Formula & System & Functional & h_Ta above the clean-surface top atomic plane [Å] & off-centre displacement of the tantalum atom [Å] & Nearest-neighbor Ta–Si distance [Å] & Nearest-neighbor Ta–Ti distance [Å] & net Bader charge of Ta [e] & Largest host-lattice atomic displacement u_max [Å] \\
\hline
Ta in place of one Ti atom 4.6 Å below the Si/Ti-terminated C54-TiSi2(131) surface & axes a < b < c & rev-vdW-DF2 & -4.58 & 0.01 & 2.58 & 3.19 & 0.74 & 0.06 \\